Ba2FeWO6 [Fm-3m], (331) surface
functional: r2SCAN
surface formation energy: 1.0 J/m²

intermetallic NiCuGa3 [No. 156]
functional: r2SCAN
V/N: 14 Å3/atom

barium tin arsenide (BaSnAs2) [No. 140]
functional: r2SCANh
theoretical smallest valence-to-conduction band separation at the same k-point: 1.42 eV
density: 5.90 g/cm^3
ΔE vs. competing phases: 15 meV atom⁻¹

intermetallic IrZn [No. 187]
functional: PBEsol
net magnetization: 0.0 μB per atom

silver zinc fluoride (AgZnF7) [No. 74]
functional: HSE06
theoretical smallest valence-to-conduction band separation at the same k-point: 1.59 eV
theoretical E_g^SOC: 1.47 eV

LaCu3Al2Ta2O12 [Pn-3]
functional: r2SCAN
elastic shear modulus: 112 GPa
elastic modulus (E): 288 GPa

manganese titanium oxide (MnTi2O6) [No. 136], (110) slab
functional: the study of adsorption in HSE06 (starting from r2SCAN's structures)
E_ad of H using HSE06: -2.76 eV

nickel germanide (Ni7Ge3) [No. 15]
functional: r2SCAN
density: 9.10 g/cm^3
ΔE vs. competing phases: 40 meV atom⁻¹
cohesive energy per atom: 4.64 eV per atom
total DOS at the Fermi energy: 0.35 per eV per atom

hexagonal Laves phase zirconium dialuminide
functional: r2SCAN
V/N: 18 Å3/atom

Ba2CuTaNb2O10 [P4/mmm]
functional: r2SCAN
bulk modulus B: 141 GPa

RbCa3Ge4 [Pmmn]
functional: r2SCAN
net magnetization: 0.0 μB per atom

rubidium potassium vanadium oxide (RbK2VO4) [No. 62], interstitial H (H_i)
functional: r2SCAN, against HSE06's band edges
donor ionization energy: 1.61 eV
E_A − E_V: 4.44 eV
ionization energy of the deepest defect level, measured from the nearer band edge: 1.61 eV
E_f(H_i⁺) at the VBM referenced to H2(g): -1.97 eV